Simulation summary

r2SCAN ΔSCF predicts that a $\mathrm{S_{P}}$-$\mathrm{C_{P}}$ pair in cubic indium(III) phosphide (No. 216) (charge 0, atom: S with 4 In at 2.63 to 2.75 Å, part of the defect) (remark: such values missed their lab check, which had only other elements; one k-point can split like atoms by about 0.3 eV) has a core-level S 2p binding-energy shift (relative to S on P's site at charge +1) of -0.33 eV, an initial-state part of the S 2p shift (relative to S on P's site at charge +1) of -0.33 eV and a final-state (screening) part of the S 2p shift (relative to S on P's site at charge +1) of 0.00 eV.